* amorphous Al2O3 bearing 7.2 OH groups per square nanometer, Al atom (bonded to C and 2 Cl, and to O of the surface) of intact adsorbed AlMeCl2, θ = 0.90 nm⁻²: HSE06 ΔSCF on r²SCAN+rVV10 geometries (remark: its lab check passed, but had no case like this; one small patch, and a learned potential made the glass; the surface is metastable, as it has a lower form; its calibration, in a metal, may not carry over) Al 2p3/2 binding energy (referenced to the vacuum level of the adsorbate-free surface, calibrated to one measured line) 79.51 eV